* Nb4C3N [P4/mmm]: PET-MAD-S 1.6 (machine-learned potential) average volume per atom 11.3 Å^3/atom
* Cu-Ag-Au compound Cu10AgAu [No. 12]: N12 average volume per atom 12.6 Å^3/atom
* BaGeO3 [R-3], +0.5% biaxial strain in the (11-20) plane: GGA-PBEsol lowest ω_opt(Γ) (< 0 if imaginary) 92.40 cm⁻¹, ε∞ (isotropic average) 4.216, polarization-averaged long-wavelength refractive index 2.053 [experiment: unstrained BaGeO3 (hexagonal): refractive index = 1.678 (at 589 nm, least principal value)]
* Mg-Nb-Ni compound MgNb2Ni3 [No. 123], biaxially strained by -1.6% in the (001) plane: HSE06 mean density of states in a window of roughly ±0.2 eV centred on EF 0.411 states/eV per atom, E_strain 6.392 meV atom⁻¹, average in-plane normal stress (+ tensile, − compressive) -4.905 GPa
* SnZn3Se2Te2 [No. 38]: PET-OMAD-S (machine-learned potential) (remark: without LO-TO splitting) highest optical phonon frequency at Γ 220 cm⁻¹
* Nb-Rh-Al compound NbRh2Al3 [No. 123], biaxially strained by +1% in the (001) plane: r2SCAN+rVV10 mean density of states in a window of roughly ±0.2 eV centred on EF 0.376 states/eV per atom, E_strain 2.571 meV atom⁻¹, average in-plane normal stress (+ tensile, − compressive) 2.856 GPa
* beryllium gallium boride BeGaB [No. 216]: HISS bulk elastic modulus 156 GPa
* KIF2 [No. 194], biaxially strained by -1.5% in the (10-10) plane: PET-MAD-S 1.6 (machine-learned potential) lowest ω_opt(Γ) (< 0 if imaginary) -38.82 cm⁻¹
* calcium rhodium oxide CaRh2O6 [No. 162]: rev-vdW-DF2 E_form -1.38 eV per atom
* Mg3ZnSe4 [Amm2], -1% biaxial strain in the (010) plane: r2SCAN+D4 computed lowest direct band-gap energy E_dir 2.779 eV
* ordered ZnIn1.5Al0.5O4 [No. 166]: PET-OMAD-S (machine-learned potential) Hill shear modulus 64.03 GPa, VRH Young's modulus 168.5 GPa, elastic modulus C11 244.0 GPa, elastic modulus C12 116.2 GPa, elastic modulus C13 96.41 GPa, elastic modulus C33 266.7 GPa
* ordered Hg0.25Zn0.75S0.5Te0.5 [No. 160]: LDA E_form -0.48 eV per atom